Computed values

We ran PBEsol on InGe2Te3 in Immm (-1.5% biaxial strain in the (001) plane) and found that its near-Fermi-level density of states (DOS, window half-width ≈ 0.2 eV) is 0.311 states/eV per atom, its energy difference ΔE with respect to the unstrained lattice is 3.440 meV atom⁻¹ and its mean biaxial stress (tension positive) is -1.473 GPa.
When Mn1 Nb5 in P4/mmm, no. 123 (uniaxial strain ∥ [100]: +2%) is calculated with PBEsol, the near-Fermi-level density of states (DOS, window half-width ≈ 0.2 eV) is 0.947 states/eV per atom, the energy difference ΔE with respect to the unstrained lattice is 3.565 meV atom⁻¹ and the σ (uniaxial, tension positive) is 3.680 GPa.